First-principles data

Compound  Symmetry  Functional  Bulk modulus [GPa]
rock-salt lutetium monoselenide  Fm-3m, cubic  PBE  83
trigonal MoZr2N3  P-3m1, trigonal  SevenNet-l3i5 (machine-learned potential)  279